Simulation summary

amorphous In-Ga-Zn-O (In:Ga:Zn = 1:1:2), O atom (neighbours Zn at 1.88 Å (which has 4 O), Zn at 1.90 Å (4 O), In at 2.13 Å (5 O); 3.12 Å from the defect) at an O vacancy holding one H (charge -1; as H on metal; the missing O was bonded to 1 In, 1 Ga and 2 Zn; nearest metals Zn at 2.1 Å, In at 2.3 Å, Zn at 2.3 Å, Ga at 2.5 Å and Ga at 3.4 Å) / r2SCAN (remark: not checked against measurements; a learned potential made the glass; metals trap two of the electrons, and in HSE06 such forms are almost never as stable as charge +1; includes a lasting rearrangement of the glass; without the cell's charged background, about 0.2 eV higher per unit of positive charge; with the core hole its sign may differ) / initial-state chemical shift of the O 1s binding energy from its mean in the defect-free film: -0.75 eV / initial-state oxygen 1s core-electron binding energy minus that of the same atom without the defect: -1.20 eV
low-density a-InGaZnO<sub>4</sub> (ρ = 5.53 g/cm³), Ga atom (with a share of the trapped electrons; neighbours O at 1.86, 1.87 and 1.89 Å; nearest metal Zn at 2.50 Å; 1.62 Å from the defect) at an O vacancy (charge 0; the missing O was bonded to 2 In, 1 Ga and 1 Zn; nearest metals Zn at 1.5 Å, Ga at 1.6 Å, In at 2.3 Å, In at 2.6 Å and Zn at 3.8 Å) / LAK on r2SCAN geometries (remark: such values missed their lab check; a learned potential made the glass; the sign means little, as η is near 1) / ⁷¹Ga quadrupole coupling constant (C_Q): -4.1 MHz / asymmetry parameter η of the electric field gradient tensor: 0.75
single gas-phase pair of neutral K and V atoms, lowest electronic state found, relative to the separated-atom limit / scalar-relativistic LDA (remark: not checked against measurements) / pair interaction energy at an interatomic distance of 1.1 Å: 49.35 eV / pair interaction energy at an interatomic distance of 1.2 Å: 32.58 eV / pair interaction energy at an interatomic distance of 1.3 Å: 21.37 eV / pair interaction energy at an interatomic distance of 1.4 Å: 13.79 eV / pair interaction energy at an interatomic distance of 1.5 Å: 8.701 eV / pair interaction energy at an interatomic distance of 1.6 Å: 5.360 eV
NH<sub>2</sub>/NH-terminated a-Si<sub>3</sub>N<sub>4</sub> (4.3 NH<sub>2</sub> nm⁻², 4.3 NH nm⁻²), etch step (*N)3Si(NH2) + HF(g) + NH3(g) → (*N)2SiF(NH2) + *NH + NH3(g) (HF breaking the Si-N back bond, with NH3 as the proton's relay), at the Si atom initially coordinated to four N atoms at 1.72, 1.75, 1.77 and 1.77 Å, breaking the 1.77 Å bond, 1.16 nm² supercell / rev-vdW-DF2//r2SCAN+rVV10 (remark: r2SCAN+rVV10 missed its lab check on barriers; its edge-sharing tetrahedra may be unusually reactive; one patch of a glass that a learned potential made; one site of one small amorphous model; the surface is metastable, as it has a lower form) / E(TS) − E(adsorbed reactants): 1.92 eV / ΔE<sub>TS</sub> vs. isolated reactants: 0.58 eV / activation energy of the reverse reaction starting from the adsorbed products: 1.98 eV
α-cristobalite SiO<sub>2</sub>(101) with a surface F concentration of 4.9 × 10¹⁴ atoms/cm², etch step (*O)2SiF2 + H2O(g) → (*O)SiF2(OH) + *OH (H2O breaking the Si-O back bond; once the site has reacted with 1 HF), simulation cell of 1.63 nm² / transition-state theory on HSE06-D3(BJ)//r2SCAN+rVV10 (remark: r2SCAN+rVV10 missed its lab check on barriers; a lower path may exist) / common logarithm of the rate in s⁻¹ per empty site for crossing the barrier from the gas at 1 Torr and 25 °C: -13.5 / common logarithm of the rate in s⁻¹ per empty site for crossing the barrier from the gas at 1 Torr and 250 °C: -6.8 / common logarithm of the rate in s⁻¹ per empty site for crossing the barrier from the gas at 1 Torr and 600 °C: -3.2 / log10(k/s⁻¹) for barrier crossing from the adsorbed state at 25 °C: -7.1 / log10(k/s⁻¹) for barrier crossing from the adsorbed state at 250 °C: 0.7
WOCl<sub>4</sub> on Ru(0001) bearing a (2×2) quarter layer of O at hcp sites, molecular adsorbate, areal density 0.99 nm⁻² / rev-vdW-DF2 (remark: at best metastable, as a reacted form is lower in r2SCAN+rVV10) / minimum W-O distance between adsorbate W and surface O: 2.04 Å
BaNiSn<sub>3</sub> (I4mm), at the r2SCAN equilibrium geometry / HSE06 + Boltzmann transport with a constant mean free path (remark: not checked against measurements) / transverse orbital magnetoresistance Δρ/ρ at Bλ = 100 T nm (averaged over three axes): 2.3 % / transverse orbital magnetoresistance Δρ/ρ at Bλ = 1000 T nm (averaged over three axes): 50 % / longitudinal orbital MR (three-axis average, field × mean free path = 100 T nm): 1.6 % / longitudinal orbital MR (three-axis average, field × mean free path = 1000 T nm): 23 %
reaction Ta(Cp)* → Ta* + (Cp)* on N-terminated ε-TaN(10-11) / rev-vdW-DF2 (remark: the saddle has no imaginary mode on a rigid slab) / Ta-C separation at the saddle point for the dissociating bond: 3.11 Å / net QTAIM charge on the adsorbate in the transition state: -0.45 e / ΔE<sub>ZPE</sub>‡ for the forward reaction: -0.09 eV
an isolated pair of neutral S and Tc atoms, lowest electronic state found, the interaction energy over the bare nuclei's repulsion / scalar-relativistic r2SCAN (remark: not checked against measurements; r2SCAN's free Tc atom has a configuration that isn't the lowest in CCSD(T)) / screening function at an interatomic distance of 1.5 Å: 0.000969 / screening function at an interatomic distance of 1.6 Å: 0.000341 / screening function at an interatomic distance of 1.8 Å: -0.000525 / screening function at an interatomic distance of 2 Å: -0.000922
Mo (Im-3m), solute Cu on the (110) surface, unreconstructed, with the step along [1-11], on the vicinal (5 4 -1) surface with terraces 11.5 Å wide, one Cu per 8.1 Å of step, with Cu in place of a step-edge Mo atom / PBEsol (remark: converged only to about 0.04 eV) / work function change relative to the clean surface: -0.02 eV
single gas-phase pair of neutral Zr and Os atoms, lowest-energy state found, zero impact parameter, as a function of c.m. collision energy / scalar-relativistic MP2 (remark: not checked against measurements; lacks spin-orbit coupling, which matters here; less sure, as one determinant describes the pair poorly; far from CCSD(T), as second order isn't enough) / r<sub>min</sub>(E = 1 eV): 1.583 Å / r<sub>min</sub>(E = 3 eV): 1.559 Å / r<sub>min</sub>(E = 10 eV): 1.492 Å
clean Si(001)-(2×1) surface, band of the bend of SiH bonded to three Si (the lower in wavenumber of 2 such; one mode per cell) at the reacting site after the step BH3(g) → BH2* + H* (at the two atoms of one dimer (bare Si and bare Si)), in-plane cell area of 2.4 nm² / rev-vdW-DF2 (remark: not checked against measurements; the product may have lower forms) / absolute IR intensity A per cell (E-field perpendicular to the surface): 0.4 km/mol
gaseous Fe(CO)3(PH3), name: tricarbonyl(phosphine)iron / ωB97M-V//ωB97X-D3(BJ) (remark: not checked against measurements; a ground state's spin is unsure) / IP_vert: 7.17 eV / AIE: 6.54 eV / electron affinity (vertical): 0.78 eV
amorphous In-Ga-Zn oxide (In:Ga:Zn = 2:1:2), O atom (bonded to 1 In, 1 Ga and 2 Zn; 3.69 Å from the defect) at interstitial H (charge +1; as a hydroxyl; nearest metals In at 2.5 Å, In at 2.7 Å, In at 2.8 Å, Zn at 2.8 Å and In at 2.9 Å) / r2SCAN (remark: not checked against measurements; a learned potential made the glass; includes a lasting rearrangement of the glass; without the cell's charged background, about 0.2 eV higher per unit of positive charge; with the core hole its sign may differ) / initial-state chemical shift of the O 1s binding energy from its mean in the defect-free film: -0.05 eV / initial-state oxygen 1s core-electron binding energy minus that of the same atom without the defect: 0.15 eV
the transition state for diffusion of O into the Al/Ir-terminated IrAl(110) surface, the most weakly bound atom of an adsorbed layer of 5.9 O atoms/nm² (3 per cell), with the others left on the surface, between its most stable site on the surface and that up to 2.15 Å deep / rev-vdW-DF2 (remark: the saddle leads to a state with another adatom moved) / shortest d(O–Al): 1.85 Å
gas-phase reaction YCp2(NHtBu) → YCp2 + NHtBu / ωB97M-V//PBE0-D3(BJ) (remark: not checked against measurements) / BDE at 298 K: 393.2 kJ/mol / free energy change ΔG for the reaction at 298 K, 1 bar: 334 kJ/mol / free energy change ΔG for the reaction at 500 K, 1 bar: 292 kJ/mol / free energy change ΔG for the reaction at 700 K, 1 bar: 250 kJ/mol